compound & space group & method & result \\
\hline
Al₂EuNiZn & I4mm & HISS & electronic DOS in a window of about ±0.2 eV centered on the Fermi energy 0.468 states/eV per atom; electron spin polarization in an energy window around E_F 0.47 %; maximum local spin moment 6.959 μB \\
Pd₂Tl₃ & P3̄m1 & DFT-r2SCAN & electronic DOS in a window of about ±0.2 eV centered on the Fermi energy 0.294 states/eV per atom \\